{"compound": "gas-phase dissociative electron attachment e⁻ + Y(NMe2)2(OH) → Y(NMe2)(OH)⁻ + NMe2", "method": "PBE0-D3(BJ)//ωB97X-D3(BJ)", "remark": "not checked against measurements", "thermodynamic energy threshold E_thr at 0 K [eV]": 2.68}
{"compound": "gas-phase dissociative ionization e⁻ + GeCl2(OiPr) → GeCl2⁺ + OiPr + 2 e⁻", "method": "CCSD(T)//ωB97X-D3(BJ)", "remark": "not checked against measurements", "thermodynamic energy threshold E_thr at 0 K [eV]": 12.04}
{"compound": "gas-phase dissociative ionization e⁻ + MnCp(CO)(PF3) → MnCp(PF3)⁺ + CO + 2 e⁻", "method": "PBE0-D3(BJ)//ωB97X-D3(BJ)", "remark": "not checked against measurements; a ground state's spin is unsure", "thermodynamic energy threshold E_thr at 0 K [eV]": 7.20}
{"compound": "gas-phase dissociative ionization e⁻ + Si(OMe)3(Me-amd) → Si(OMe)3⁺ + Me-amd + 2 e⁻", "system": "Me-amd: N,N'-dimethylacetamidinato", "method": "ωB97M-V//ωB97X-D3(BJ)", "remark": "not checked against measurements", "thermodynamic energy threshold E_thr at 0 K [eV]": 10.46}
{"compound": "gas-phase electron-impact dissociative ionization e + LaCl3(CO) → LaCl2(CO)⁺ + Cl + 2e", "method": "PBE0-D3(BJ)//ωB97X-D3(BJ)", "remark": "not checked against measurements", "thermodynamic energy threshold E_thr at 0 K [eV]": 11.11}
{"compound": "gas-phase dissociative electron attachment e⁻ + GeCl2(OEt) → GeCl2 + OEt⁻", "method": "CCSD(T)//ωB97X-D3(BJ)", "remark": "not checked against measurements", "thermodynamic energy threshold E_thr at 0 K [eV]": 0.11}
{"compound": "DD process e⁻ + W(CO)4(NC5H5) → W(CO)4⁻ + NC5H5⁺ + e⁻ in the gas phase", "system": "py: pyridine", "method": "PBE0-D3(BJ)//ωB97X-D3(BJ)", "remark": "not checked against measurements", "thermodynamic energy threshold E_thr at 0 K [eV]": 8.69}
{"compound": "gas-phase DEA reaction FeI(CO)3 + e⁻ → Fe(CO)3⁻ + I", "method": "CCSD(T)//ωB97X-D3(BJ)", "remark": "not checked against measurements; some of this molecule's thresholds have a large triples correction; a ground state's spin is unsure; spin-contaminated", "thermodynamic energy threshold E_thr at 0 K [eV]": 0.80}
{"compound": "gas-phase dissociative ionization e⁻ + YCl3(py) → YCl3 + pyridine⁺ + 2 e⁻", "system": "py: pyridine", "method": "ωB97M-V//ωB97X-D3(BJ)", "remark": "not checked against measurements", "thermodynamic energy threshold E_thr at 0 K [eV]": 10.75}
{"compound": "gas-phase dissociative ionization e⁻ + Cu(acac)(thf) → Cu(thf) + acac⁺ (rearranged) + 2 e⁻", "system": "acac: acetylacetonato, thf: tetrahydrofuran", "method": "PBE0-D3(BJ)//ωB97X-D3(BJ)", "remark": "not checked against measurements", "thermodynamic energy threshold E_thr at 0 K [eV]": 12.20}
{"compound": "gas-phase dissociative ionization e⁻ + RhCp(NH3) → Rh(NH3) + Cp⁺ + 2 e⁻", "method": "CCSD(T)//ωB97X-D3(BJ)", "remark": "not checked against measurements; spin-contaminated", "thermodynamic energy threshold E_thr at 0 K [eV]": 12.03}
{"compound": "gas-phase dissociative ionization e⁻ + AsMe2(SMe) → AsMe2 + SMe⁺ (rearranged) + 2 e⁻", "method": "ωB97M-V//ωB97X-D3(BJ)", "remark": "not checked against measurements", "thermodynamic energy threshold E_thr at 0 K [eV]": 10.44}
{"compound": "the gas-phase dissociative ionization e⁻ + S(OiPr)2 → S(OiPr) + OiPr⁺ (rearranged) + 2 e⁻", "method": "ωB97M-V//ωB97X-D3(BJ)", "remark": "not checked against measurements", "thermodynamic energy threshold E_thr at 0 K [eV]": 8.34}
{"compound": "gas-phase dissociative electron attachment e⁻ + PMe2(NHtBu) → PMe2⁻ + NHtBu", "method": "CCSD(T)//ωB97X-D3(BJ)", "remark": "not checked against measurements", "thermodynamic energy threshold E_thr at 0 K [eV]": 2.63}
{"compound": "gas-phase dissociative electron attachment e⁻ + V(O)Et3 → V(O)Et2⁻ (rearranged) + C2H5", "method": "r2SCAN-D4//ωB97X-D3(BJ)", "remark": "not checked against measurements", "thermodynamic energy threshold E_thr at 0 K [eV]": 1.19}
{"compound": "gas-phase dissociative ionization e⁻ + La(NMe2)2(OH) → La(NMe2)2⁺ + OH + 2 e⁻", "method": "ωB97M-V//ωB97X-D3(BJ)", "remark": "not checked against measurements", "thermodynamic energy threshold E_thr at 0 K [eV]": 9.81}